Computed values

* V₅S₄ in I4/m, No. 87, point defect Sn_V (7-fold site), 1 in 15: DFT (LDA) (remark: doubtful: it includes the strain energy of another functional's geometry) substitution energy E_sub 5.1 eV
* Ta₅AlSi₂ in Fmmm, No. 69, point defect In_Al, 1 in 4: MACE-MPA-0 (machine-learned potential) substitution energy E_sub 1.7 eV
* InGa2As3 in C2221, Pb substituting for In, 1 in 4: DFT (r2SCAN) (remark: doubtful) substitution energy E_sub 1.4 eV
* TaW₃S₅Se₃ in P3m1, No. 156, point defect Sb_W (site 1 of 3), 1 in 9: DFT (LDA) (remark: doubtful: it includes the strain energy of another functional's geometry) substitution energy E_sub 4.7 eV
* Ta2WSe2Te4 in P3m1, Br substituting for Se (site 1 of 2), 1 in 8: MACE-MPA-0 (machine-learned potential) (remark: doubtful: it includes the strain energy of another functional's geometry) substitution energy E_sub 0.8 eV
* LaIrSn in P31m, No. 157, point defect Zn_Sn, 1 in 9: DFT (PBEsol) substitution energy E_sub 1.1 eV
* IrRhCoCu in P3m1, Mn substituting for Co, 1 in 9: MACE-MPA-0 (machine-learned potential) substitution energy E_sub -0.5 eV
* Mg₃SnSe₄ in I4̄2m, No. 121, point defect Pb_Sn, 1 in 5: MS-B86bl (remark: doubtful: it includes the strain energy of another functional's geometry) substitution energy E_sub -0.5 eV
* Fe₅GaP in P4/mmm, No. 123, point defect Co_Fe (12-fold site), 1 in 20: DFT (LDA) (remark: doubtful: it includes the strain energy of another functional's geometry) substitution energy E_sub 0.2 eV
* Ti2Ni-type Hf₂Rh, point defect Zr_Hf (6-fold site), 1 in 16: MS-B86bl (remark: doubtful: it includes the strain energy of another functional's geometry) substitution energy E_sub 0.1 eV
* TaMo₃Se₇Te in P3m1, No. 156, point defect P_Te, 1 in 4: rVV10 (remark: doubtful: the cells may differ in a second way, such as a distortion that only some of them made, so their differences needn't come from the stated change) substitution energy E_sub 0.3 eV
* TaW₃Mo₄ in Pmmm, No. 47, point defect Re_Mo (next to 8 W), 1 in 16: DFT (PBEsol) substitution energy E_sub 0.0 eV
* D022 NbAl₃ in I4/mmm, No. 139, point defect Re_Nb, 1 in 9: DFT (r2SCAN) substitution energy E_sub 1.5 eV
* InGaSTe in P6̄m2, No. 187, point defect As_Te, 1 in 8: r2SCAN+D3(BJ) substitution energy E_sub 0.7 eV
* Pb3O4 in Pbam, Pt substituting for Pb (site 2 of 2), 1 in 12: DFT (r2SCAN) substitution energy E_sub 2.5 eV
* SrB₂MnO₆ in R3̄, No. 148, point defect S_O, 1 in 24: WC (remark: doubtful: it includes the strain energy of another functional's geometry) substitution energy E_sub 3.7 eV
* Ru₂CoAl₃ in Fmmm, No. 69, point defect Pt_Al (next to 2 Co and 6 Ru), 1 in 12: hybrid DFT (HSE06) (remark: doubtful: it includes the strain energy of another functional's geometry) substitution energy E_sub 2.0 eV
* TaPt₃S₄Se₄ in P3m1, No. 156, point defect I_S (site 4 of 4), 1 in 12: PET-OMAD-S (machine-learned potential) (remark: doubtful: it includes the strain energy of another functional's geometry) substitution energy E_sub 0.5 eV
* enargite-type Cu₃PS₄, point defect Al_P, 1 in 4: rMS-RPBEl (remark: doubtful: it includes the strain energy of another functional's geometry) substitution energy E_sub -1.7 eV
* Sc₂MnTeO₈ in Cmmm, No. 65, point defect Nb_Te, 1 in 4: DFT (r2SCAN) substitution energy E_sub -4.6 eV
* L12 VRh₃, point defect Nb_V, 1 in 8: hybrid DFT (HSE06) substitution energy E_sub -0.7 eV
* akimotoite (MgSiO₃), point defect Ga_Si, 1 in 8: r2SCAN+D3(BJ)-ATM substitution energy E_sub 5.3 eV
* Sr₂Bi₂O₅ in P2₁/m, No. 11, point defect Zn_Bi (site 2 of 2), 1 in 8: DFT (PBEsol) substitution energy E_sub 1.5 eV
* Ba₂Ag₂AsSb in P6̄m2, No. 187, point defect Si_As, 1 in 4: MACE-MPA-0 (machine-learned potential) substitution energy E_sub 1.5 eV